Simulation summary

ordered Mg0.2Cd0.8Se (I-4m2)
functional: DFT-r2SCAN
mean atomic volume: 28 Å3/atom

Fe3CoB2 (Fmm2)
functional: WC
remark: doubtful: it includes the strain energy of another functional's geometry
ΔH_mix relative to Fe2B (I4/mcm) and Co2B (I4/mcm): -8.660 meV per atom

AgZn2Ga (R3m), +2.25% shear deformation between [1-100] and [11-20]
functional: r2SCAN+rVV10
density of states N(E) averaged over approximately EF ± 0.2 eV: 0.263 states/eV per atom
⟨vF⟩: 10.35 10⁵ m/s

AuGaTe2 (P1), ε_biax = +1% in the (001) plane
functional: r2SCAN+D3(BJ)
wavenumber of the lowest-lying optical phonon at the Brillouin zone centre (negative if imaginary): 27.63 cm-1